Calculated properties

| Formula | Space group | Case | Functional | Remark | Result |
|---|---|---|---|---|---|
| e + IrO2H → O + Ir(O)H+ + 2e (dissociative ionization, gas phase) | - | - | ωB97M-V//ωB97X-D3(BJ) | not checked against measurements; unsure, as CCSD(T) disagrees | thermochemical reaction threshold ΔE(0 K) 15.01 eV |
| solution equilibrium C2H4O3 ⇄ C2H3O3⁻ + H⁺ (solvent: water) | - | ligand, in any protonation state: glycolate | ωB97M-V/C-PCM//B3LYP-D4 with no outer waters and a literature proton hydration energy | the same calculation in ωB97M-V/SMD missed its lab check | −log Ka at 25 °C 5.2 |
| tungsten carbide | P-6m2, #187 | randomly distributed H_C substitutional defects, 2.9 per 100 lattice sites, or 6% of the C sites | PBEsol | - | crystallographic density Dx 15.8 g/cc; ΔV/V0 vs. the defect-free crystal with equal site count (uncertainty ≥ 0.5 percentage points) -0.2 % |
| nitrided SiO2 layer on the basal faces of 4H-SiC | - | Si atom (bonded to 4 C at 1.88 to 1.89 Å; 6.4 Å into the 4H-SiC from the interface at the C face (000-1) of 4H-SiC) in a stack | r2SCAN ΔSCF on HSE06 geometries | atoms' shifts narrowly missed their lab check; one small model of the interface; the frozen core made Si's shifts 12% too large in test molecules | Si 2p core-electron binding energy shift (ΔCEBE), with the 4H-SiC interior average set to zero 0.01 eV |
| ferroelectric orthorhombic hafnium dioxide | - | O(i) center, in its lowest form at each charge | DD-r2SCAN | not checked against measurements | lowest eigenvalue of the elastic dipole tensor in charge state 0 (positive for lattice expansion) 0.8 eV; P2 (q = 0), elastic dipole tensor eigenvalue with P1 ≤ P2 ≤ P3 (positive for expansion) 10.1 eV; maximum eigenvalue of the elastic dipole tensor Pij for q = 0 (positive = expansive) 16.7 eV |
| F-terminated Si(100)-(2×1), one F per dimer atom | - | etch step (*Ge)SiF3 + HF(g) → *GeH + SiF4(g) (HF breaking the last Si-Ge back bond; once the site has reacted with 2 F2; Ge in place of two of the site's Si neighbours), 1.18 nm² cell | HSE06-D3(BJ)//r2SCAN+rVV10 with a ωB97M-V cluster correction | not checked against measurements | E_ads before reaction (negative = bound) -0.24 eV |
| *AlBr2 → *AlBr + *Br over Mo(111) | - | - | harmonic transition-state theory on optB88-vdW//rev-vdW-DF2 | the same calculation in rev-vdW-DF2 missed its lab check on barriers | log₁₀ of the forward rate constant kf (s⁻¹) at 200 °C 11.7; log₁₀ of the forward rate constant kf (s⁻¹) at 300 °C 11.8; log₁₀ of the forward rate constant kf (s⁻¹) at 400 °C 11.8; log10 of the reverse rate constant in s⁻¹ at 300 °C, per site at unit coverages 7.5 |
| reaction AlH(CH3CH(CH3)O)* → AlH* + CH3CH(CH3)O* on Al-terminated γ-TiAl(110) | - | - | r2SCAN+rVV10//rev-vdW-DF2 | the same calculation in rev-vdW-DF2 missed its lab check; the slab's lower magnetic state isn't used | transition-state energy relative to the adsorbed reactant 0.63 eV |
| cubic gallium(III) arsenide | - | H(i) center, charge 0, spin 1/2, about C3v symmetry, nucleus: As with 4 Ga at 2.43 to 2.46 Å, 3.63 Å from the atom with the most spin, mean of 3 alike | DD-PBE0 on HSE06 geometries | this charge is never the stable one | quadrupole coupling constant e²qQ/h of ⁷⁵As -12.4 MHz; spin-up minus spin-down electron count in the atom's Voronoi cell 0.013 electrons |
| the asymmetric 50° grain boundary (-3 0 1)/(-5 -1 8) in C11b WSi2 | - | - | RPBE | not checked against measurements; a lower structure may exist | GB energy 2.06 J/m^2 |
| monoclinic HfO2, space group P21/c, with Y on 3.12% and Nb on 3.12% of cation sites | - | stress-free, one quasi-random Hf30YNbO64 cell | HSE06 on r2SCAN+rVV10 geometries | not checked against measurements | energy relative to the polar o-phase (Pca2_1) -65.1 meV per formula unit |
| the aqueous cleavage of the Si-O bond of Si(CH3)3-OSiH3 (a cluster model of a low-k organosilicate) by water (helped by ethylenediamine) | - | 3 further explicit waters, etchant at 1 mol/L, associative path | ωB97M-V/C-PCM//B3LYP-D4 | this method missed its lab check; the change with temperature is unreliable | log10 k (Eyring, per bond, k in s⁻¹, 80 °C, 1 M etchant) -2.3 |
| AlCTi2 | P63/mmc, #194 | Co(Al) center | r2SCAN | not checked against measurements | defect formation energy of dissolved Co, chemical potentials fixed by bulk Co and bulk Al 1.88 eV |
| HZO | P21, #4 | P(i) center, an ordered alloy, with the pure elements as reservoirs | r2SCAN with HSE06 band edges | a lower state may be missing; not checked against measurements | formation energy for EF in the middle of the band gap 4.27 eV; energetically most favorable charge state, Fermi level halfway between VBM and CBM 3 e |
| OSG network (SiCOH) of composition Si27C18O45H54 with 1.5 silicon atoms per CH3 group | - | one CO2 molecule, at one cell's lowest site, centred 2.52 Å from the nearest atom of the undisturbed glass, closest contact O to H 2.55 Å, at rest | r2SCAN+rVV10 | the glass is a bond-switching model | rigid-host harmonic frequency ω of guest mode 7 (in descending order of frequency) 100 1/cm; rigid-host harmonic frequency ω of guest mode 8 (in descending order of frequency) 80 1/cm; rigid-host harmonic frequency ω of guest mode 9 (in descending order of frequency) 80 1/cm |
| single Sn_Si defect in the first atomic layer of Co/Si-terminated CoSi(100) | - | - | rev-vdW-DF2 | - | Sn height above the topmost atoms of the clean surface 0.65 Å; off-center displacement of Sn 0.65 Å; d_min(Sn–Co) 2.53 Å; d_min(Sn–Si) 2.92 Å; net Bader charge of Sn 0.34 e; maximum host-atom displacement 0.11 Å |
| O vacancy in amorphous In–Ga–Zn–O with a cation ratio In:Ga:Zn of 1:2:1 | - | mean over samples | r2SCAN + transition-state theory | a learned potential made the glass; not checked against measurements | base-10 logarithm of the defect diffusivity in cm²/s at 100 °C, Fermi energy at the conduction band edge, with trapping at charge 0 -22.2; base-10 logarithm of the defect diffusivity in cm²/s at 200 °C, Fermi energy at the conduction band edge, with trapping at charge 0 -17.8; base-10 logarithm of the defect diffusivity in cm²/s at 300 °C, Fermi energy at the conduction band edge, with trapping at charge 0 -14.9; base-10 logarithm of the defect diffusivity in cm²/s at 400 °C, Fermi energy at the conduction band edge, with trapping at charge 0 -13.0 |
| gaseous Ir(CO) | - | name: carbonyliridium | ωB97X-D3(BJ) | - | charge on the Ir atom from Hirshfeld population analysis (HPA) 0.06 e; Hirshfeld charge on the CO ligand -0.06 e; unpaired spin population on iridium from Hirshfeld analysis 1.03; unpaired spin population on the carbon monoxide ligand from Hirshfeld analysis -0.03 |
| iridium | Fm-3m, #225 | Ge_Ir at the (111) intrinsic stacking fault | PBEsol on r2SCAN geometries | not checked against measurements | ΔE_seg (site adjacent to the fault plane, nearest position, negative = segregation favored) -0.260 eV |
| IGZO | P2/m, #10 | V(In) center, Ga and Zn ordered in rows, charge -2, spin 1/2, on the In site with 6 O at a mean 2.19 Å, about Cs symmetry, nucleus: Ga with 5 O at 1.87 to 2.17 Å, 4.8 Å from the atom with the most spin, mean of 2 alike | HSE06 | - | CQ(⁶⁹Ga) 8.53 MHz; η 0.73; spin-up minus spin-down electron count in the atom's Voronoi cell 0.000 electrons |
| gaseous RuH2F | - | name: fluorodihydridoruthenium | ωB97X-D3(BJ) | a species has a lower, rearranged form | harm. freq. (mode 1/6, ascending) 514 1/cm; harm. freq. (mode 2/6, ascending) 578 1/cm; harm. freq. (mode 3/6, ascending) 672 1/cm; harm. freq. (mode 4/6, ascending) 767 1/cm; harm. freq. (mode 5/6, ascending) 2178 1/cm; harm. freq. (mode 6/6, ascending) 2238 1/cm |
| the fcc Cu(111) / Zr-terminated CuAl2-type Zr2Si(110) junction | - | listed from the bottom up, matched at 13:3 surface cells, strained by up to 1.4%, each crystal's close-packed rows turned from the last one's by 11° | PBEsol | the same calculation in r2SCAN missed its lab check; an idealized interface | work of adhesion between bottom Cu and top Zr2Si 3.19 J/m^2 |
| gas-phase dissociation HfCl2(NMe2)2⁺ → HfCl(NMe2)2 + Cl⁺ | - | - | ωB97M-V//ωB97X-D3(BJ) | not checked against measurements | E_diss at 0 K 10.61 eV |
| OH⁻-induced splitting of the Hf–O bond in a water-solvated hafnium silicate cluster (HfF3-OSi(OH)3) | - | 3 further explicit waters, etchant at 1 mol/L, hydrolysis | r2SCAN-D4/SMD//B3LYP-D4 | this method missed its lab check; no saddle was found, so a constrained structure stands in for it; includes the metal's uptake of water; the metal may hold too few waters; forms with a further bridge, which can be much lower, were left out | Gibbs free energy of activation for Hf–O bond cleavage at 25 °C relative to the separated reactants -88.0 kJ mol⁻¹ |